Calculated properties

A lead atom occupying a scandium lattice site (PbSc) (3-fold site) in rhombohedral Sc₂Ge₃S₃Te₃ [R3m] (1 out of 6) was studied in LDA (remark: doubtful: it includes the strain energy of another functional's geometry), where its substitution energy equals 2.9 eV. Within HSE06, a gallium atom occupying a mercury lattice site (GaHg) in rhombohedral Cd₂HgZnTe₄ [R3m] (1 out of 4) is found to have a substitution energy of 0.6 eV. Within PET-OMat-S (machine-learned potential), a cobalt atom occupying a copper lattice site (CoCu) in orthorhombic BaCu₂Ga₅ [Immm] (1 out of 8) is found to have a substitution energy of -0.2 eV. Within r²SCAN+rVV10, a mercury atom occupying a silver lattice site (HgAg) in cubic NaAg₃TiTe₄ [P4̄3m] (1 out of 12) is found to have a substitution energy of 0.7 eV. Within optB88-vdW, a bismuth atom occupying a germanium lattice site (BiGe) (next to 1 Si and 3 Sn) in trigonal SnGe₄Si [P3m1] (1 out of 16) (remark: doubtful) is found to have a substitution energy of 1.0 eV. A chlorine atom occupying a sulfur lattice site (ClS) in a sheet of MoSSe (1 out of 12) was studied in LDA (remark: doubtful: it includes the strain energy of another functional's geometry), where its substitution energy equals 1.1 eV. A thallium atom occupying an indium lattice site (TlIn) in MgAg₂InF₇ weberite (1 out of 4) was studied in BEEF-vdW (remark: doubtful: it includes the strain energy of another functional's geometry), where its substitution energy equals 2.9 eV. Within rev-vdW-DF2, As substituting for Al in MgAl2O4 [Cmcm] (1 in 20) (remark: doubtful: it includes the strain energy of another functional's geometry) is found to have a substitution energy of 6.9 eV. Pt substituting for In (site 2 of 2) in γ-InSe [R3m] (1 in 14) was studied in LDA (remark: doubtful: it includes the strain energy of another functional's geometry), where its substitution energy equals 2.5 eV. Within r²SCAN+SOC, Te substituting for Sb (next to 1 Ga and 3 In) in In2Ga4AlSb7 [Imm2] (1 in 14) (remark: doubtful: it includes the strain energy of another functional's geometry) is found to have a substitution energy of 0.2 eV. A lithium atom occupying a nickel lattice site (LiNi) in beta1-trinickel silicide (1 out of 24) was studied in HSE06, where its substitution energy equals 0.0 eV. An oxygen atom occupying a fluorine lattice site (OF) in trigonal sodium hexafluorostannate [P3̄1m] (1 out of 36) was studied in HSE06, where its substitution energy equals 3.7 eV. Within LDA, a selenium atom occupying a tellurium lattice site (SeTe) (site 2 of 4) in orthorhombic CdHg₂Te₃ [Pmm2] (1 out of 12) (remark: doubtful: it includes the strain energy of another functional's geometry) is found to have a substitution energy of -0.1 eV. Te substituting for As (site 3 of 3) in Al7N2As5 [Cm] (1 in 10) was studied in vdW-DF-cx (remark: doubtful: it includes the strain energy of another functional's geometry), where its substitution energy equals 0.5 eV. Within r²SCAN, an yttrium atom occupying a strontium lattice site (YSr) (site 1 of 2) in tetragonal Sr₃Zr₂RuO₉ [P4/mmm] (1 out of 6) is found to have a substitution energy of -0.2 eV. Within HSE06, an aluminum atom occupying a chromium lattice site (AlCr) in hexagonal CrSnO₂ [P6₃/mmc] (1 out of 8) (remark: doubtful: it includes the strain energy of another functional's geometry) is found to have a substitution energy of -1.6 eV.